formula & symmetry & functional & remark & ΔH$_{f}$ [eV per atom] & observed \\
\hline
Ge6 Mo2 Nb1 Si2 W1 & #44 & SevenNet-l3i5 (machine-learned potential) & - & -0.17 & - \\
Ti3VN4 & Pm-3m & LDA & doubtful & -1.99 & - \\
Cu3 Pt2 & #123 & PBEsol & - & -0.10 & - \\
Nb1 O5 V1 & #11 & HSE06 & - & -2.53 & - \\
Bi2Te2Se & P21/m & MACE-MPA-0+D3(BJ) (machine-learned potential) & - & -0.25 & Bi2Te2Se (R-3m): formation enthalpy -112 kJ/mol, or -0.232 eV/atom \\
cadmium sulfide & #160 & r2SCAN & - & -0.83 & CdS (P63mc): formation enthalpy -149 kJ/mol, or -0.772 eV/atom (298 K) \\
Cr4 Ir5 V1 & #123 & r2SCAN & - & -0.14 & - \\
Na2ZnPH & P21/m & r²SCAN+rVV10 & - & -0.42 & - \\
Al1 As2 Ca2 Ga1 O2 & #8 & PBEsol & - & -1.76 & - \\
Ca1 Co1 Ru1 Si2 & #119 & WC & doubtful: it includes the strain energy of another functional's geometry & -0.69 & - \\
Cu2 La1 Sb1 Sn1 & #129 & r²SCAN+SOC & doubtful: it includes the strain energy of another functional's geometry & -0.60 & - \\
rhenium ditelluride & #205 & vdW-DF2 & doubtful: it includes the strain energy of another functional's geometry & 0.64 & - \\